{"formula": "cubic aluminum", "sg": "Fm-3m", "case": "S interstitial defect", "xc": "r²SCAN + defect scattering theory", "residual resistivity per atomic percent in the dilute limit [μΩ cm per at.%]": 4.60}
{"formula": "orthorhombic titanium disilicide", "sg": "Cmcm", "case": "Pt substitutional on Si, the 4c Si site whose nearest neighbor is Si at 2.38 Å", "xc": "RPBE + defect scattering theory", "remark": "not checked against measurements", "orientationally averaged specific residual resistivity (dilute limit) [μΩ cm per at.%]": 57.9}
{"formula": "cubic cobalt monosilicide", "sg": "P2_13", "case": "Ru substitutional on Si", "xc": "RPBE + defect scattering theory", "remark": "not checked against measurements; only the initial slope, as a whole at.% may add far less; may not be converged with the cell's size; it's magnetic in only some functionals", "residual resistivity per atomic percent in the dilute limit [μΩ cm per at.%]": 1230}
{"formula": "Al3Lu", "sg": "Pm-3m", "case": "interstitial C", "xc": "PBEsol + defect scattering theory", "remark": "not checked against measurements", "residual resistivity per atomic percent in the dilute limit [μΩ cm per at.%]": 13.1}